Simulation summary

1. KNaZn2F6 (Fm-3m): SevenNet-l3i5 (machine-learned potential) (remark: doubtful: the cell and its end members may not have kept one structure) E_mix (ref. KZnF3 and NaZnF3, both Pm-3m) 2.402 meV/atom